DFT results

compound	case	functional	remark	result
Ga₂O₃ in the amorphous state	Ga atom (bonded to 4 O; 2.55 Å from the defect) at an O vacancy (charge +2; the missing O was bonded to 3 Ga; nearest metals Ga at 2.0 Å, Ga at 2.2 Å, Ga at 2.6 Å, Ga at 3.1 Å and Ga at 3.4 Å)	HSE06 on r2SCAN geometries	such values missed their lab check; a learned potential made the glass	⁷¹Ga quadrupolar coupling constant C_Q 33.7 MHz
amorphous Ga-Zn oxide (Ga:Zn = 5:1)	Ga atom (neighbours O at 1.90, 1.93, 2.00 and 2.08 Å; H at 1.63 Å; nearest metal Ga at 2.85 Å; 1.63 Å from the defect) at interstitial H (charge -1; as H on metal; nearest metals Ga at 1.6 Å, Ga at 1.6 Å, Ga at 2.9 Å, Ga at 3.0 Å and Ga at 3.3 Å)	LAK on r2SCAN geometries	such values missed their lab check; a learned potential made the glass; usually not the lowest form at this charge	⁷¹Ga quadrupolar coupling constant C_Q -22.0 MHz; electric field gradient asymmetry parameter 0.64
gallium zinc oxide (amorphous, 1 Ga per 1 Zn)	Ga atom (bonded to 4 O; 3.52 Å from the defect) at an O vacancy (charge +2; the missing O was bonded to 2 Ga and 1 Zn; nearest metals Zn at 2.5 Å, Ga at 2.9 Å, Ga at 2.9 Å, Zn at 2.9 Å and Ga at 3.1 Å)	HSE06 on r2SCAN geometries	such values missed their lab check; a learned potential made the glass; includes a lasting rearrangement of the glass	⁷¹Ga quadrupolar coupling constant C_Q 24.7 MHz
indium gallium oxide (amorphous, 1 In per 2 Ga)	Ga atom (bonded to 6 O at 1.87 to 2.25 Å), quenched, defect-free, sample ID 6	LAK on r2SCAN geometries	such values missed their lab check; a learned potential made the glass	⁷¹Ga quadrupolar coupling constant C_Q -28.0 MHz
amorphous In-Ga oxide (In:Ga = 1:5)	Ga atom (bonded to 5 O at 1.90 to 1.98 Å), defect-free, quenched sample 7	LAK on r2SCAN geometries	such values missed their lab check; a learned potential made the glass	⁷¹Ga quadrupolar coupling constant C_Q 14.0 MHz
amorphous InGaZnO_x (In/Ga/Zn molar ratio 1/4/1)	Ga atom (bonded to 4 O; 3.20 Å from the defect) at an O vacancy holding one H (charge +1; as H on metal; the missing O was bonded to 1 In and 2 Ga; nearest metals Ga at 2.1 Å, In at 2.5 Å, Ga at 2.6 Å, Ga at 3.2 Å and Ga at 3.4 Å)	r2SCAN	such values missed their lab check; a learned potential made the glass	⁷¹Ga quadrupolar coupling constant C_Q -10.4 MHz; electric field gradient asymmetry parameter 0.87
amorphous Ga-Zn oxide (Ga:Zn = 2:1)	Ga atom (bonded to 4 O; 3.09 Å from the defect) at an O vacancy (charge +2; the missing O was bonded to 3 Ga; nearest metals Ga at 2.3 Å, Ga at 2.4 Å, Ga at 2.7 Å, Zn at 2.9 Å and Ga at 3.1 Å)	HSE06 on r2SCAN geometries	such values missed their lab check; a learned potential made the glass; includes a lasting rearrangement of the glass	⁷¹Ga quadrupolar coupling constant C_Q 15.4 MHz
amorphous In-Ga-Zn oxide (In:Ga:Zn = 3:2:1)	Ga atom (bonded to 5 O at 1.88 to 1.99 Å), defect-free, quenched sample 4	LAK on r2SCAN geometries	such values missed their lab check; a learned potential made the glass	⁷¹Ga quadrupolar coupling constant C_Q 24.8 MHz